Calculated properties

ωB97M-V/SMD//B3LYP-D4 run on Si–C bond-breaking reaction between H2O and the organosilicate low-k model compound Si(OH)3-CH3 in the aqueous phase, 6 further explicit waters, in pure water, an alternative to the lowest path found, direct path with no adduct (remark: this method missed its lab check) finished: Gibbs energy barrier at 25 °C (largest rise from the reactants or any minimum reached first) = 211.4 kJ/mol
ωB97M-V/C-PCM//B3LYP-D4 run on Si(GeH3)(OH)2–GeH3 + H2O (aqueous Si–Ge cleavage, SiGe cluster model), 1 further explicit water, in pure water, direct path with no adduct (remark: this method missed its lab check; ωB97M-V's barriers for Ge and SiGe are far above those from measured etch rates) finished: Gibbs energy barrier at 25 °C (largest rise from the reactants or any minimum reached first) = 93.7 kJ/mol, log10 of the Eyring rate per bond in s⁻¹ (25 °C, in pure water) = -3.6
ωB97M-V/C-PCM//B3LYP-D4 run on aqueous oxidation of the Si-As bond of SiH2(OH)-AsH2 (a cluster model of arsenic-doped silicon) by peracetic acid, 3 further explicit waters, etchant at 1 mol/L, an alternative to the lowest path found, multistep oxidation (remark: this method missed its lab check) finished: Gibbs energy barrier at 25 °C (largest rise from the reactants or any minimum reached first) = 102.2 kJ/mol
r2SCAN-D4/SMD//B3LYP-D4 run on the aqueous cleavage of the Si-N bond of Si(NH2)2F-N(SiH3)2 (a cluster model of silicon nitride) by HO2⁻ (keeping its O-O bond), 3 further explicit waters, etchant at 1 mol/L, associative path (remark: this method missed its lab check; probably overstates the barrier, as another protonated group would leave first; ωB97M-V's Si-N barriers are far below those from measured etch rates) finished: Gibbs energy barrier at 25 °C (largest rise from the reactants or any minimum reached first) = 73.0 kJ/mol, log10 of the Eyring rate per bond in s⁻¹ (25 °C, 1 mol/L of etchant) = 0.0
r2SCAN-D4/SMD//B3LYP-D4 run on aqueous cleavage of the Si-O bond of Si(OH)3-OSO2OH (a cluster model of SiO2 in sulfuric acid) by OH⁻ with N(CH3)4⁺, 3 further explicit waters, etchant at 1 mol/L, its parts already together, associative path (remark: this method missed its lab check; rough, as its top isn't a saddle) finished: Gibbs energy barrier at 25 °C (largest rise from the reactants or any minimum reached first) = 43.9 kJ/mol, log10 of the Eyring rate per bond in s⁻¹ (25 °C, 1 mol/L of preassociated etchant) = 5.1
ωB97M-V/C-PCM//B3LYP-D4 run on oxidation in aqueous solution of the Si-Si bond in SiH-Si at a corner atom of a ten-silicon-atom cage capped with H, mimicking a (111) face, by ClO⁻ ions, 3 further explicit waters, etchant at 1 mol/L, multistep oxidation (remark: this method missed its lab check; only the oxidant's O transfer was searched, and its Cl transfer may be much faster) finished: Gibbs energy barrier at 25 °C (largest rise from the reactants or any minimum reached first) = 58.2 kJ/mol, log10 of the Eyring rate per bond in s⁻¹ (25 °C, 1 mol/L of etchant) = 2.6
ωB97M-V/C-PCM//B3LYP-D4 run on reaction of the HF2⁻ anion with Ge(SiH3)(OH)2–SiH3 (model compound for SiGe) that cleaves the Ge–Si linkage in water, 6 further explicit waters, etchant at 1 mol/L, associative path (remark: this method missed its lab check; ωB97M-V's barriers for Ge and SiGe are far above those from measured etch rates) finished: Gibbs energy barrier at 25 °C (largest rise from the reactants or any minimum reached first) = 135.8 kJ/mol, log10 of the Eyring rate per bond in s⁻¹ (25 °C, 1 mol/L of etchant) = -11.0
r2SCAN-D4/SMD//B3LYP-D4 run on the aqueous oxidation of the Si-Ge bond of SiH(GeH3)2-GeH3 (a cluster model of SiGe) by H2SO5, 3 further explicit waters, etchant at 1 mol/L, its parts already together, one-step oxidation (remark: this method missed its lab check; another saddle is lower in this method; ωB97M-V's barriers for Ge and SiGe are far above those from measured etch rates) finished: Gibbs energy barrier at 25 °C (largest rise from the reactants or any minimum reached first) = 99.5 kJ/mol, log10 of the Eyring rate per bond in s⁻¹ (25 °C, 1 mol/L of preassociated etchant) = -4.6